Task: estimate the r2SCAN+rVV10 result for a single Mn adatom on 1.5% biaxially tensile-strained Cu(111).
Answer: distance to the nearest Cu atom (at its lowest site) 2.47 Å, height above the clean surface's outermost atom (at its lowest site) 1.94 Å, Bader charge (at its lowest site) 0.57 e, magnitude of its Hirshfeld spin moment (at its lowest site) 4.87 μB and energy in the hcp hollow less that in the fcc hollow 0.003 eV